First-principles data

r2SCAN meta-GGA predicts that Au substituting for Pt (site 1 of 4) in Pt7In3 (P-1) (1 in 21) has a substitution energy of 0.40 eV.
GGA-PBEsol gives B substituting for Ge (site 10 of 12) in SnGe3 (Cm) (1 in 36) a substitution energy of 1.30 eV.
MACE-MPA-0 (machine-learned potential) predicts that substitutional Ge on the P site (Ge_P) (site 4 of 8) in tantalum niobium phosphide (Ta3Nb5P8) (Cm) (site fraction 1/16) has a substitution energy of 1.55 eV.
r2SCAN meta-GGA gives substitutional Ca on the Ba site (Ca_Ba) (9-fold site) in barium hafnium oxide (Ba3Hf2O7) (I4/mmm) (site fraction 1/6) a substitution energy of 0.35 eV.
GGA-PBEsol gives substitutional Ni on the As site (Ni_As) in Sc4AsTe3 (Cmmm) (site fraction 1/4) a substitution energy of 2.42 eV.
r2SCAN+SOC predicts that substitutional Sn on the Zn site (Sn_Zn) (8-fold site) in Ba-Mg-Zn compound BaMg6Zn4 (P-6m2) (site fraction 1/12) (remark: doubtful: it includes the strain energy of another functional's geometry) has a substitution energy of -0.60 eV.
GGA-PBEsol gives substitutional Ge on the Si site (Ge_Si) in zirconium cobalt silicide (ZrCo3Si2) (P6/mmm) (site fraction 1/12) a substitution energy of 0.96 eV.
PET-OMat-S (machine-learned potential) predicts that substitutional Li on the Zn site (Li_Zn) in Hg3ZnSTe3 (R3m) (site fraction 1/4) has a substitution energy of -0.61 eV.
MACE-MPA-0 (machine-learned potential) predicts that substitutional I on the Te site (I_Te) (2-fold site) in Al5Sb3Te3 (Pm) (site fraction 1/9) has a substitution energy of -0.37 eV.
r2SCAN+SOC gives substitutional As on the Al site (As_Al) in titanium aluminum nitride (Ti2AlN) (P63/mmc) (site fraction 1/8) a substitution energy of -0.10 eV.
GAM gives substitutional Ag on the Na site (Ag_Na) in Na-Li-Au compound Na2LiAu3 (P63/mmc) (site fraction 1/12) a substitution energy of 0.45 eV.
GAM gives substitutional As on the N site (As_N) in SrNiSiN (P4/nmm) (site fraction 1/8) (remark: doubtful: it includes the strain energy of another functional's geometry) a substitution energy of 1.61 eV.
r2SCAN+SOC predicts that substitutional I on the Se site (I_Se) (site 1 of 2) in Hg2Zn3S3Se2 (R3m) (site fraction 1/8) (remark: doubtful: it includes the strain energy of another functional's geometry) has a substitution energy of 1.16 eV.
r2SCAN+rVV10 gives Al substituting for Nb in B-Nb2O5 (C2/c) (1 in 8) (remark: doubtful: it includes the strain energy of another functional's geometry) a substitution energy of 4.47 eV.
r2SCAN+rVV10 gives substitutional Ta on the Sb site (Ta_Sb) (site 1 of 3) in SbTe (P-3m1) (site fraction 1/18) a substitution energy of 0.39 eV.
HSE06 hybrid DFT gives substitutional Sb on the Cu site (Sb_Cu) in T′-phase lanthanum copper oxide (site fraction 1/5) a substitution energy of -0.86 eV.
r2SCAN meta-GGA predicts that Fe on a lattice site (Fe_Ni) in hexagonal close-packed nickel (site fraction 1/36) has a substitution energy of -0.56 eV.
r2SCAN meta-GGA gives Sc substituting for Zr in rock-salt ZrC (Fm-3m) (1 in 16) a substitution energy of 0.97 eV.
PET-MAD-S 1.6 (machine-learned potential) predicts that Si substituting for C (site 4 of 4) in Ta7VC8 (P-1) (1 in 16) has a substitution energy of 2.56 eV.
r2SCAN+rVV10 predicts that substitutional S on the C site (S_C) in rhombohedral trinickel carbide (site fraction 1/8) has a substitution energy of 0.09 eV.
r2SCAN+SOC predicts that substitutional Pb on the Al site (Pb_Al) (next to 6 Al and 6 Nb) in Nb-Al compound Nb3Al5 (P4/mmm) (site fraction 1/20) has a substitution energy of 2.19 eV.
r2SCAN meta-GGA predicts that substitutional Si on the C site (Si_C) in vanadium gallium carbide (V3GaC) (Cmcm) (site fraction 1/6) has a substitution energy of 3.56 eV.
GGA-PBEsol predicts that substitutional Ga on the Al site (Ga_Al) in Rh-Cu-Al compound Rh2CuAl (P4/mmm) (site fraction 1/8) has a substitution energy of 0.63 eV.
SevenNet-l3i5+D3(BJ) (machine-learned potential) gives substitutional Bi on the Sn site (Bi_Sn) (site 2 of 4) in Sn4GeS4Se6 (P3m1) (site fraction 1/12) a substitution energy of 0.62 eV.